Compound	System	Functional	Remark	Mean out-of-plane polar cation-anion offset in the bulk [Å]
short-circuited TiC(111)/HfO2(001)/TiC(111) capacitor with a polar Pca2_1 film and C-terminated electrodes	8 cation planes thick, rock-salt TiC strained to fit the film, single domain, polarization counted from cubic fluorite	r²SCAN+rVV10	not checked against measurements	0.29
short-circuited RuO2(100)/Hf0.5Zr0.5O2(001)/RuO2(100) capacitor with a polar Pca2_1 film and O-terminated electrodes	6 cation planes thick, ordered alloy, rutile RuO2 strained to fit the film, abrupt single-domain model, polarization counted from cubic fluorite, polarity named as it started	r²SCAN+rVV10	not checked against measurements	0.29